Computed values

HSE06-D3(BJ)//r²SCAN+rVV10 predicts that the reaction N-Si(SiCl3)Cl2* + H → N-Si(SiCl3)Cl* + HCl (ligand's removal by a hydrogen atom; following N-H* + Si2Cl6 → N-Si(SiCl3)Cl2* + HCl; the grafted Si is bonded to one NH of the surface; SiCl3 = trichlorosilyl) on NH2/NH-terminated β-Si3N4(0001) (6.0 NH2 nm⁻², 6.0 NH nm⁻²) (1.50 nm² cell) (remark: not checked against measurements) has an Ea (relative to the adsorbed state) of 0.59 eV, an apparent activation energy (TS relative to the separated reactants) of 0.57 eV, an Eb,rev referenced to the adsorbed products of 0.61 eV and a maximum uphill energy along the full pathway through desorption, from any state to any later one of 0.59 eV.
r²SCAN+rVV10 predicts that an isolated slab with 6 metal-atom layers built from bulk P21/c ZrO2 in the (100) orientation (with 2 HCl taken up on each face per 28 Å² cell) (remark: not checked against measurements; rough) has an E(triplet) − E(singlet) of 4.4 eV.
rev-vdW-DF2 predicts that a 4-layer stack of H-MoTe2 in AbA BcB CbC BaB stacking (sites lettered from the bottom, anions in capitals) (remark: not checked against measurements) has an Ev vs. top-surface vacuum level of -5.046 eV and a conduction band minimum relative to the top vacuum level of -4.226 eV.
r²SCAN ΔSCF on r²SCAN+rVV10 geometries predicts that a surface Al atom (bonded to F and 3 N; 1.7 Å below the adsorbate-free surface's top heavy atom; one of 2 alike) beside intact adsorbed HfCl4 on partially F-terminated AlN(0001) (three F to every four top Al atoms) (coverage 1.00 per nm²) (remark: its lab check passed, but had no case like this; the slab has an unscreened polarization field; the slab's own field lowers the top's lines by roughly 0.55 eV against the substrate's; a bond of the surface opens) has an Al 2p3/2 CLS relative to the substrate component of -0.31 eV and an Al 2p3/2 XPS shift due to initial-state effects, measured from the substrate's own peak of -0.70 eV.
rev-vdW-DF2 on r²SCAN+rVV10 geometries predicts that one CO molecule in amorphous SiCN:H with a hydrogen content of 21 at.% (simulation cell Si46N32C26H28) (remark: not checked against measurements; the glass is a bond-switching model; for the intact gas, which may also react with the glass; may be too low, as a cell with no path isn't counted; in some cells the gas reacts beyond the saddle) has a median permeation activation energy EP (3 cells, maximum along the most favorable pathway through the glass, measured from the free gas) of 1.51 eV.
optB88-vdW//rev-vdW-DF2 gives CH3C(O)N* → CH2C(O)N* + H* on Cu(111) (remark: the same calculation in rev-vdW-DF2 missed its lab check) an activation energy from the adsorbed reactant of 1.93 eV.
CCSD(T)//ωB97X-D3(BJ) predicts that the polar dissociation of an isolated WO2Br2 molecule to WO2Br⁺ and Br⁻ by electron impact (remark: not checked against measurements; some of this molecule's thresholds have a large triples correction) has an Eth (thermochemical, 0 K) of 9.94 eV.
DFT-r2SCAN predicts that polar orthorhombic Hf0.5Zr0.5O2 with Ce substituting for 6.25% of the cations ((111) film at -2% biaxial strain, one quasi-random Hf15Zr15Ce2O64 cell, uniform polarization reversal through the tetragonal structure) (remark: the same calculation in r2SCAN+rVV10 missed its lab check; real films switch at far lower fields) has a theoretical intrinsic coercivity from the steepest slope of the polarization-reversal path, forward of 8.3 MV/cm and an intrinsic coercive field from max. dE/dP along the path, backward switching of 9.5 MV/cm.
DFT-r2SCAN predicts that the V(Ca)-F(i) complex in CaF2 in Fm-3m (charge -1, atom: F with 1 F at 1.43 Å, part of the defect) has a F Bader charge q (ground state) of 0.07 e.
a collision-limit estimate on ωB97M-V//PBE0-D3(BJ) predicts that the gas-phase reaction ZnH(NH2) → ZnH + NH2 (remark: not checked against measurements) has an upper-bound log10 k(p→∞) at 200 °C, with k in s⁻¹ of -22.3, an upper-bound log10 k(p→∞) at 300 °C, with k in s⁻¹ of -15.4 and an upper-bound log10 k(p→∞) at 400 °C, with k in s⁻¹ of -10.6.
B3LYP-D4/C-PCM with 12 explicit outer waters gives aqueous [Al(OH)(H2O)5]²⁺ (octahedral, singlet) a mean Al–OH bond distance of 1.838 angstrom, an average aluminum–water bond length of 1.932 angstrom, a mean number of hydrogen bonds accepted from the solute by outer-shell water molecules of 10.3 and a mean H-bond count with outer waters (solute as acceptor) of 2.7.
r²SCAN ΔSCF on r²SCAN+rVV10 geometries predicts that a surface Hf atom (bonded to 6 O, and to N of the adsorbate; 1.8 Å below the adsorbate-free surface's top heavy atom) beside intact adsorbed benzotriazole on hydroxylated monoclinic HfO2(-111), with 2.3 terminal OH and 2.3 bridging OH per nm² (coverage 0.76 per nm²) (remark: its lab check passed, but had no case like this; less sure for a transition metal in a compound) has a Hf 4f7/2 CLS relative to the substrate component of 0.11 eV, a Hf 4f7/2 XPS shift due to initial-state effects, measured from the substrate's own peak of 0.09 eV and a relaxation contribution to the Hf 4f7/2 chemical shift with respect to the substrate peak of 0.02 eV.
B2GP-PLYP-D3(BJ)//ωB97X-D3(BJ) predicts that the gas-phase ion-pair formation e⁻ + MoF2Cl4 → MoFCl4⁺ + F⁻ + e⁻ (remark: not checked against measurements) has an Eth (thermochemical, 0 K) of 8.73 eV.
HSE06 on r²SCAN geometries gives a Ga atom (bonded to 5 O at 1.90 to 2.02 Å) in amorphous InGaZnO4 (cooled at 3 K/ps) (defect-free, quenched sample 8) (remark: such values missed their lab check; a learned potential made the glass) a ⁷¹Ga quadrupole coupling constant (C_Q) of 10.4 MHz.
TASK on r²SCAN+rVV10 geometries gives (001)-oriented polar orthorhombic ZrO2 (space group Pca2_1) between short-circuited nitrogen-terminated MoN(0001) electrodes (8 cation planes thick, NiAs-type MoN strained to fit the film, abrupt single-domain model, polarization counted from cubic fluorite) (remark: the same calculation in HSE06 missed its lab check; the electrode is strained by up to 7.6%; an electrode reconstructed) an n-type SBH (polarization away from the interface) of 2.04 eV, a Φn (P pointing toward the interface) of 3.70 eV, a hole barrier Φh at the interface with negative bound polarization charge of 3.09 eV and a hole barrier height for polarization directed toward the interface of 1.43 eV.
transition-state theory on RPBE with r²SCAN+rVV10's prefactor predicts that one adsorbed Ir atom at a B-type step (triangular microfacet) of Ir(111) with an alternating Ir–Sb step edge (remark: the same calculation in r2SCAN+rVV10 missed its lab check on barriers; the adatom is metastable, as it's lower once it enters or rearranges the surface; the added element's arrangement is assumed) has a hop frequency per pathway on the terrace at 25 °C of 8.3e+06 s⁻¹, a hop frequency per pathway on the terrace at 100 °C of 1e+08 s⁻¹, a hop frequency per pathway on the terrace at 250 °C of 1.8e+09 s⁻¹ and a hop frequency per pathway on the terrace at 400 °C of 8.7e+09 s⁻¹.